tetragonal Au-Cu compound Au₂Cu (space group No. 139), (001) surface plane, 5.7 Å film by DFT (LDA) (remark: doubtful: it includes the strain energy of another functional's geometry) => surface energy σ 1.17 J m⁻²
tetragonal Co-Ni-Ag compound Co₂NiAg (space group No. 99), (110) surface plane, 7.3 Å film by DFT (r2SCAN) (remark: doubtful: it includes the strain energy of another functional's geometry) => surface energy σ 1.72 J m⁻²
orthorhombic Ca₃VN₃ (calcium vanadium nitride) (space group No. 63), (001) surface plane, 12.5 Å film by MACE-MPA-0 (machine-learned potential) => surface energy σ 0.67 J m⁻²
tetragonal La-Au-Cu-Ga compound LaAuCuGa₂ (space group No. 129), (110) surface plane, 4.3 Å film by SOGGA (remark: doubtful: it includes the strain energy of another functional's geometry) => surface energy σ 1.30 J m⁻²
hexagonal SrNiCuSi (strontium nickel copper silicide) (space group No. 187), (11-20) surface plane, 10.1 Å film by hybrid DFT (HSE06) (remark: doubtful: it includes the strain energy of another functional's geometry) => surface energy σ 1.13 J m⁻²
orthorhombic CoAsO₄ (space group No. 74), (110) surface plane, 10.0 Å film by LDA+U (remark: doubtful: it includes the strain energy of another functional's geometry) => surface energy σ 1.28 J m⁻²
L12 Pd₃Ag, (311) surface plane, 10.6 Å film by DFT (r2SCAN) => surface energy σ 1.63 J m⁻²
Ga3NP2 (space group I-4m2), (100) surface, 3.6 Å film by SCAN (remark: doubtful: it includes the strain energy of another functional's geometry) => surface energy σ 0.69 J m⁻²
hexagonal Ti₂PdN (titanium palladium nitride) (space group No. 194), (11-20) surface plane, 4.4 Å film by r2SCAN+D3(BJ)-ATM (remark: doubtful: it includes the strain energy of another functional's geometry) => surface energy σ 2.43 J m⁻²
CoPtZn2 (space group Fm-3m), (110) surface, 8.3 Å film by HSE03 (remark: doubtful: it includes the strain energy of another functional's geometry) => surface energy σ -0.12 J m⁻²
SrSn2Se3 (space group Pmc21), (110) surface, 11.3 Å film by MS1 (remark: doubtful: it includes the strain energy of another functional's geometry) => surface energy σ 0.26 J m⁻²
KRhTe2 (space group R3m), (11-20) surface, 8.2 Å film by SevenNet-l3i5 (machine-learned potential) => surface energy σ 0.35 J m⁻²
CaMg2Zn9 (space group C2/m), (100) surface, 8.5 Å film by DFT-PBEsol => surface energy σ 1.06 J m⁻²
monoclinic TlCu₃Se₂ (thallium copper selenide) (space group No. 12), (100) surface plane, 13.8 Å film by HISS+SOC (remark: doubtful: it includes the strain energy of another functional's geometry) => surface energy σ 0.39 J m⁻²
monoclinic Cd₅S₂Se₂Te (space group No. 8), (010) surface plane, 6.4 Å film by hybrid DFT (HSE06) => surface energy σ 0.34 J m⁻²
tetragonal La-Au-Ag compound LaAu₂Ag₂ (space group No. 139), (101) surface plane, 11.5 Å film by SevenNet-0 (machine-learned potential) => surface energy σ 0.83 J m⁻²